DFT results

We ran RPA@PBEsol//r2SCAN+rVV10 on HfCl4 on fluorinated monoclinic HfO2(-111) with 18.3 F/nm² (coverage 0.76 per nm², intact) (remark: not checked against measurements; partly dissociated, with a bond stretched by over 18%; the surface is metastable, as it has a lower form; a bond of the surface opens) and found that its adsorption energy E_ads (negative = exothermic) is -0.88 eV.

We ran HISS on interstitial H atom in the vicinity of the a-ZrO2/a-SiO2 interface (0.8 Å into the amorphous SiO2 from interface 1, bonded to 1 O at charge +1, bonded to 1 Zr at charge -1) (remark: one site in one model; includes a wider rearrangement of the stack; the H stays a proton, with its electrons on the stack's own atoms; not converged with the cell's size; its depth differs with its charge; the same calculation in HSE06 missed its lab check) and found that its Hubbard U of the defect level, U_eff, with q = 0 as the middle charge state is -2.21 eV.

We ran r2SCAN+rVV10 on polar orthorhombic (Pca21) Hf0.5Zr0.5O2 ((111) film at -3% biaxial strain, one quasi-random Hf16Zr16O64 cell, uniform polarization reversal through the tetragonal structure) (remark: not checked against measurements; the tetragonal structure is distorted) and found that its polarisation switching barrier is 40.1 meV per formula unit, its half of the polarisation reversal 2P_s along the c-axis is 60.0 μC/cm² and its spontaneous polarisation normal to the film surface, P_s,⊥ is 36.2 μC/cm².

We ran r²SCAN on F at the Σ7 (321)[-111] symmetric tilt grain boundary in fcc Ir (one solute atom per 0.83 nm²) (remark: only its sign was checked against measurements) and found that its Rice-Wang change in work of separation per solute atom, solute at its most stable site on either fracture surface (negative if embrittling) is -3.28 eV and its ΔW_sep (solute at its lowest-energy fracture-surface site) is -0.63 J m⁻².

When gaseous RhCl2 is calculated with PBE0-D3(BJ), the electric dipole moment is 0.00 D, the highest occupied molecular orbital (HOMO) energy is -8.35 eV, the theoretical ε_LUMO − ε_HOMO is 3.57 eV, the ZPVE is 5.5 kJ/mol, the S°_298 is 294 J/(mol K) and the calculated harmonic wavenumber of the strongest IR absorption band is 434 1/cm.

When a single molybdenum adatom on Ru(0001) whose surface layer is a quarter Sb is calculated with PBEsol (remark: the added element's arrangement is assumed), the energy change upon incorporation by exchange with a surface atom is -2.663 eV.

We ran HSE06 ΔSCF on r2SCAN+rVV10 geometries on a C atom (in C3H9Si; bonded to 3 H and Si; one of 3 alike) of the adsorbed product of the step SiMe3(NMe2) → SiMe3* + NMe2* on bare (-111) surface of monoclinic ZrO2 (coverage 0.75 per nm²) (remark: its lab check passed, but had no case like this; the product may have lower forms) and found that its C 1s core-level binding energy (CLBE, from the surface's pre-adsorption vacuum level, aligned to one measured peak) is 289.43 eV.

When a lanthanum substitutional on aluminum in α-Al2O3 (R-3c, No. 167) (neutral, La relaxed off the site, 1e20 defects/cm³) is calculated with HSE06 (partly with r2SCAN force constants) + T-matrix and Boltzmann transport (remark: the same calculation in r2SCAN missed its lab check), the average defect scattering rate of 2 THz phonons from the force-constant difference alone is 0.61 ns⁻¹, the average defect scattering rate of 3 THz phonons from the force-constant difference alone is 3.3 ns⁻¹, the average defect scattering rate of 4 THz phonons from the force-constant difference alone is 12 ns⁻¹, the average defect scattering rate of 6 THz phonons from the force-constant difference alone is 120 ns⁻¹, the average defect scattering rate of 8 THz phonons from the force-constant difference alone is 180 ns⁻¹ and the average defect scattering rate of 12 THz phonons from the force-constant difference alone is 220 ns⁻¹.